PET-MAD-S 1.6 (machine-learned potential) gives orthorhombic GaAl3BAs5(100) (Imm2) (5.8 Å slab) a surface energy per unit area of 0.85 J m-2.
DFT (PBEsol) gives the (100) surface of Ti2Co2Cu (P4/mbm) (13.3 Å film) a surface energy per unit area of 2.41 J m-2.
DFT (PBEsol) predicts that the (110) surface of full-Heusler HfNi2Sn (Fm-3m) (11.0 Å film) has a surface energy per unit area of 1.72 J m-2.
DFT (PBEsol) predicts that monoclinic BaCuSn(010) (C2/m) (8.7 Å slab) has a surface energy per unit area of 0.87 J m-2.
DFT (PBEsol) predicts that the (010) surface of In2PSb (P21/m) (8.3 Å film) has a surface energy per unit area of 0.49 J m-2.
SevenNet-l3i5 (machine-learned potential) predicts that hexagonal CaPtP(11-20) (P-6m2) (22.1 Å slab) has a surface energy per unit area of 0.88 J m-2.
r2SCAN meta-GGA gives trigonal BaSrZn2SiSn(11-20) (P3m1) (4.4 Å slab) a surface energy per unit area of 0.74 J m-2.
HSE06 hybrid DFT predicts that orthorhombic Zr2CrN3(001) (Immm) (9.3 Å slab) (remark: doubtful: it includes the strain energy of another functional's geometry) has a surface energy per unit area of 2.81 J m-2.
MEAM (force field) predicts that monoclinic Pd3Ni2(001) (C2/c) (8.6 Å slab) has a surface energy per unit area of 1.42 J m-2.
DFT-LDA predicts that tetragonal TaNb2Mo3(110) (P4/mmm) (6.8 Å slab) (remark: doubtful: it includes the strain energy of another functional's geometry) has a surface energy per unit area of 3.25 J m-2.
PET-OMAD-S (machine-learned potential) predicts that rhombohedral CsLuTe2(11-20) (R-3m) (6.6 Å slab) has a surface energy per unit area of 0.36 J m-2.
PET-OMat-S (machine-learned potential) predicts that cubic CuSn2(111) (Fm-3m) (18.5 Å slab) has a surface energy per unit area of 0.45 J m-2.
r2SCAN meta-GGA predicts that orthorhombic ZrCoGe(100) (Pnma) (13.0 Å slab) has a surface energy per unit area of 2.19 J m-2.
TM predicts that monoclinic barium titanate(001) (C2/c) (11.9 Å slab) (remark: doubtful: it includes the strain energy of another functional's geometry) has a surface energy per unit area of 0.63 J m-2.
HSE06 hybrid DFT gives tetragonal Al5P2Sb3(100) (I-4m2) (6.2 Å slab) (remark: doubtful: it includes the strain energy of another functional's geometry) a surface energy per unit area of 0.73 J m-2.
HSE06 hybrid DFT predicts that tetragonal SrPtAgGa2(100) (P4/nmm) (6.6 Å slab) (remark: doubtful: it includes the strain energy of another functional's geometry) has a surface energy per unit area of 0.88 J m-2.
HSE06 hybrid DFT predicts that orthorhombic SrMg2O3(100) (Immm) (6.7 Å slab) has a surface energy per unit area of 1.34 J m-2.
DFT (PBEsol) gives the (110) surface of Ta2AuAl (P4mm) (4.0 Å film) a surface energy per unit area of 2.01 J m-2.
MACE-MPA-0 (machine-learned potential) predicts that rhombohedral Sr2PtAl(11-20) (R3m) (8.7 Å slab) has a surface energy per unit area of 0.51 J m-2.
DFT (PBEsol) gives orthorhombic RuCo4Ni3(110) (Pmm2) (10.1 Å slab) a surface energy per unit area of 2.48 J m-2.
DFT (PBEsol) gives the (0001) surface of CsMo3Te3 (P63/m) (11.4 Å film) a surface energy per unit area of 0.75 J m-2.
HSE06 hybrid DFT gives orthorhombic LaPdGa2Si(100) (Imm2) (12.5 Å slab) (remark: doubtful: it includes the strain energy of another functional's geometry) a surface energy per unit area of 1.22 J m-2.
DFT (PBEsol) gives cubic Fr3Bi(110) (Fm-3m) (9.9 Å slab) a surface energy per unit area of 0.20 J m-2.
DFT (PBEsol) predicts that monoclinic Ta6Ru5Rh(100) (C2/m) (18.7 Å slab) has a surface energy per unit area of 3.07 J m-2.
DFT (PBEsol) gives trigonal RuCoCu(10-10) (P-3m1) (6.7 Å slab) a surface energy per unit area of 2.56 J m-2.
DFT (PBEsol) predicts that orthorhombic TaAsTe(001) (Immm) (19.3 Å slab) has a surface energy per unit area of 1.26 J m-2.
DFT (PBEsol) predicts that tetragonal U2Co2In(100) (P4/mbm) (14.6 Å slab) has a surface energy per unit area of 1.90 J m-2.
BEEF-vdW predicts that the (001) surface of Au6CuAl2 (Fmmm) (12.4 Å film) (remark: doubtful: it includes the strain energy of another functional's geometry) has a surface energy per unit area of 0.89 J m-2.
DFT (PBEsol) gives orthorhombic Cd2OSe(100) (Pnma) (9.0 Å slab) a surface energy per unit area of 0.44 J m-2.
DFT-LDA predicts that the (11-20) surface of Co2AuCu3Sn6 (P312) (3.5 Å film) (remark: doubtful: it includes the strain energy of another functional's geometry) has a surface energy per unit area of 1.12 J m-2.
DFT (PBEsol) predicts that tetragonal B2PAs(110) (I-42d) (11.5 Å slab) has a surface energy per unit area of 1.94 J m-2.
r2SCAN meta-GGA gives the (001) surface of MnNiGe (Pnma) (14.0 Å film) a surface energy per unit area of 1.71 J m-2.